{"compound": "Pd₃Ga₇", "space_group": "Im3̄m", "method": "r²SCAN", "E_f [eV/atom]": -0.4}
{"compound": "CaPb₂Bi₂Sb₂", "space_group": "R3̄m", "method": "r²SCAN", "E_f [eV/atom]": -0.4}
{"compound": "KNaBi₂", "space_group": "P2₁/c", "method": "r2SCAN+rVV10", "E_f [eV/atom]": -0.4}
{"compound": "BaCaN", "space_group": "R3m", "method": "r²SCAN", "E_f [eV/atom]": -0.7}